The recoil ejection of Cl from the surface of initially adsorbate-free Al(111) slab with Cl added at an areal density of 1.2 nm⁻² (single trajectory, topmost Cl bonded to 1 surface Al atom and given 4.799 eV of kinetic energy along the outward normal, 0.83 nm² supercell, T = 0 K) was studied in r2SCAN molecular dynamics (remark: the fragment may still share charge with the slab where its flight was stopped), where its instantaneous Ek of Cl in the surface-normal direction at 10.26 fs equals 4.12 eV, its instantaneous Ek of Cl in the surface-normal direction at 22.32 fs equals 3.14 eV, its instantaneous Ek of Cl in the surface-normal direction at 36.21 fs equals 2.36 eV, its instantaneous Ek of Cl in the surface-normal direction at 49.36 fs equals 1.88 eV, its instantaneous Ek of Cl in the surface-normal direction at 67.1 fs equals 1.51 eV and its instantaneous Ek of Cl in the surface-normal direction at 83.32 fs equals 1.30 eV.
The recoil ejection of Cl from the surface of hydroxylated monoclinic HfO2(001), with 7.6 bridging OH per nm², then modified (added HCl: 0.9 per nm²) (kick along the outward normal to the Cl atom, which has 1 Cl-Hf bond to the surface and is outermost, 1.06 nm² cell at 0 K, one trajectory after a recoil of 6.365 eV) was studied in r2SCAN molecular dynamics, where its instantaneous Ek of Cl in the surface-normal direction at 8.8 fs equals 5.89 eV, its instantaneous Ek of Cl in the surface-normal direction at 17.8 fs equals 5.13 eV, its instantaneous Ek of Cl in the surface-normal direction at 28.3 fs equals 4.39 eV, its instantaneous Ek of Cl in the surface-normal direction at 38.8 fs equals 3.84 eV and its instantaneous Ek of Cl in the surface-normal direction at 50.8 fs equals 3.37 eV.